First-principles data

Calculations on cubic Pb4C3Ge (P-43m) (uniaxial [110] strain of -1.5%) with GGA-PBE yield a density of states within about 0.2 eV of the Fermi level of 0.199 states/eV per atom, an energy relative to the unstrained cell of 1.492 meV/atom and a uniaxial stress, positive in tension of -1.340 GPa. With GGA-PBEsol, we obtain for HfZr3C4 (Pm-3m) (+2% uniaxial strain along [111], other dimensions held) a density of states within about 0.2 eV of the Fermi level of 0.135 states/eV per atom, an energy relative to the unstrained cell of 6.546 meV/atom and a uniaxial stress, positive in tension of 8.855 GPa.